Computed values

Co₈MnRh₁₅S₃₂ [R3̄m] by r2SCAN (remark: the magnetic order is undecided) → largest atomic magnetic moment 3.59 μB, magnetization 0.05 T